First-principles data

Task: estimate the ωB97M-V//r2SCAN+rVV10 result for the reaction C2H3O2* + H2O → AcOH + OH* at a full inhibitor layer of acetic acid (bound by AcOH + OH* → C2H3O2* + H2O; 5.4 per nm²) on amorphous Al2O3 with 7.2 OH per nm² (1.11 nm² cell) (remark: r2SCAN+rVV10 missed its lab check on layers' densities and losses; a higher saddle may lie on the way; one patch of a glass that a learned potential made; the slab has a lower form; the top comes before the co-reactant splits).
Answer: Ea from the adsorbed state 1.41 eV and transition-state energy referenced to the reactants at infinite separation 0.45 eV

Task: estimate the optB88-vdW//rev-vdW-DF2 result for the reaction Ti(cyclo[CCHCHCHCHCH])(C6H6)* → Ti(C6H6)* + cyclo[CCHCHCHCHCH]* on Si-terminated C49-TiSi2(021) (axes a < c < b) (remark: this method puts whole depositions too far uphill).
Answer: energy change of the surface reaction, each species adsorbed on its own -1.05 eV

Q: What does r2SCAN-D4/SMD//B3LYP-D4 give for HF₂⁻-induced Si–O scission of Si(OSiH₃)₂(NH₂)-OSiH₃ (SiON cluster model) in water (explicit solvation by 3 further H2O, 1 mol dm⁻³ etchant, by an associative mechanism) (remark: this method missed its lab check; in ωB97M-V/SMD it lies below a neighboring minimum, so is no barrier from that side)?
A: The free energy of the Si–F bond-forming transition state TS1 relative to the isolated reactants at 25 °C is 33.2 kJ/mol.

Q: What does r2SCAN give for an O atom (bonded to 1 In and 3 Ga; 2.61 Å from the defect) at an O vacancy holding one H (charge -1; as H on metal; the missing O was bonded to 1 In and 2 Ga; nearest metals Ga at 1.8 Å, Ga at 1.8 Å, In at 2.1 Å, Ga at 3.6 Å and Ga at 3.6 Å) in amorphous In-Ga-Zn oxide (In:Ga:Zn = 2:3:1) (remark: not checked against measurements; a learned potential made the glass; it may ionize in a larger cell; metals trap two of the electrons, and in HSE06 such forms are almost never as stable as charge +1; without the cell's charged background, about 0.2 eV higher per unit of positive charge; with the core hole its sign may differ)?
A: The O 1s BE shift (initial state only) vs. mean O BE of the defect-free film is 0.60 eV and the ΔEB(O 1s, initial state) with respect to the same site in the defect-free cell is 0.13 eV.

Task: estimate the r2SCAN+rVV10//rev-vdW-DF2 result for scission of surface-bound Ti(HF)(NH)F₃ into surface-bound Ti(NH)F₃ and HF on the N/Ti termination of TiN(100) (remark: the same calculation in rev-vdW-DF2 missed its lab check; freeing the products takes more than this barrier; a reactant or product has no intact minimum).
Answer: reaction barrier measured from the adsorbed reactant 0.33 eV

Q: What does r2SCAN give for an O atom (bonded to 2 In and 1 Ga; 3.57 Å from the defect) at interstitial H (charge -1; as H on metal; nearest metals In at 1.7 Å, Ga at 2.8 Å, Ga at 3.5 Å and Zn at 3.7 Å) in low-density amorphous structure of InGaZnO₄ at 4.75 grams per cubic centimetre (remark: such values missed their lab check; a learned potential made the glass; usually not the lowest form at this charge)?
A: The ¹⁷O QCC (C_Q) is 4.67 MHz and the electric field gradient asymmetry parameter is 0.46.

Q: What does r2SCAN+rVV10 give for a free-standing (100) film of 6 cation layers cut from rutile (P42/mnm) TiO2 (2×2 cell, with 3 NH3 taken up on each face per 54 Å² cell) (remark: not checked against measurements)?
A: The interlayer relaxation between cation layers 1 and 2 relative to the bulk (numbered from the surface, averaged over both faces) is -1.4 %, the interlayer relaxation between cation layers 2 and 3 relative to the bulk (numbered from the surface, averaged over both faces) is 1.6 % and the interlayer relaxation between cation layers 3 and 4 relative to the bulk (numbered from the surface, averaged over both faces) is -0.8 %.

Task: estimate the HISS result for zinc at the aluminum position in w-AlN (net magnetization 2 μB (q = +1), 1 μB (q = 0)) (remark: such values missed their lab check).
Answer: lattice relaxation energy in charge state +1, starting from the relaxed structure of charge state 0 0.67 eV, electron–phonon coupling strength (Huang–Rhys factor) in charge state +1, from the geometry of charge state 0 15, effective phonon energy at charge +1, +1/0 configuration coordinate 36 meV, lattice relaxation energy in charge state 0, starting from the relaxed structure of charge state +1 0.89 eV, electron–phonon coupling strength (Huang–Rhys factor) in charge state 0, from the geometry of charge state +1 16 and effective phonon energy at charge 0, +1/0 configuration coordinate 48 meV